With HSE, we obtain for a defect pair of carbon on the oxygen site and tin on the hafnium site in m-HfO2 (3-fold Hf-coordinated O site, mean distance 2.08 Å, total magnetic moment 0 μB for q = +2 and 1 μB for q = +1, metastable configuration for q = +1) (remark: it has rearranged away from the named sites; one charge is never the lowest (negative U)) an ε(+2/+1) − E_v of 4.70 eV and an E_c − ε(+2/+1) of 1.02 eV.